1. bare Cu(111) versus AlN(0001), with NH2 on three in four of the top Al atoms and NH3 on the rest, initial uptake of HfCl4 after the inhibitor pyridine (100 Pa; a layer with a one-molecule gap in each cell wherever it stays), precursor at 10 Pa: transition-state theory on rev-vdW-DF2//r2SCAN+rVV10 (no better than guessing on published processes) (remark: this method missed its lab check on sticking probabilities; first steps on ideal surfaces, not a film's selectivity; the limits are for a further step that takes 1 s or no time; this approach missed its lab check on selectivity; uptake on Cu(111) is rough) lower bound on the orders of magnitude by which uptake is faster on Cu(111) than on AlN at 150 °C -8.0, lower bound on the orders of magnitude by which uptake is faster on Cu(111) than on AlN at 250 °C -8.6, lower bound on the orders of magnitude by which uptake is faster on Cu(111) than on AlN at 350 °C -8.9, upper estimate of log10 of the uptake rate on Cu(111) relative to AlN at 150 °C 0.8, upper estimate of log10 of the uptake rate on Cu(111) relative to AlN at 250 °C 1.6, upper estimate of log10 of the uptake rate on Cu(111) relative to AlN at 350 °C 2.1